Computed values

Task: estimate the r²SCAN result for hexagonal YZnGe (space group P6₃/mmc, hexagonal).
Answer: bulk modulus 85 GPa

Q: What does r2SCAN+U give for orthorhombic K₂MnO₄ (space group Pnma, orthorhombic) (remark: the magnetic order is undecided)?
A: The largest atomic moment is 0.81 μB, the magnetisation is 0.10 T and the lead of parallel spins over the best other order is 0.0 meV per magnetic atom.

Task: estimate the GW (G₀W₀@r2SCAN) result for orthorhombic Ba₂NbO₃N (space group Pnma, orthorhombic) (start: r²SCAN).
Answer: calculated band gap 4.73 eV

Q: What does r²SCAN give for Sr3CaSi4O12 (space group C2)?
A: The net magnetic moment is 0.00 μB per atom.